Computed values

According to transition-state theory on optB88-vdW//r²SCAN+rVV10, the reaction O-H* + Ru(tmm)(CO)3 → O-Ru(CO)3(tmm·H)* (Ru(tmm)(CO)3 = tricarbonyl(trimethylenemethane)ruthenium) at a full inhibitor layer of bis(dimethylamino)dimethylsilane (bound by SiMe2(NMe2)2 + H* → SiC4H12N* + C2H7N; 2.0 per nm²) on beta-Si3N4 (0001) with 6.0 OH and 6.0 NH groups per nm² (in-plane cell area 1.50 nm², pressure of the gas 10 Pa) (remark: not checked against measurements; a structure isn't fully relaxed; from a constrained structure, not a true saddle; the slab has a lower form; with estimated vibrations) has a log10 of the forward rate constant from the adsorbed state (s⁻¹) at 250 °C of -25.6.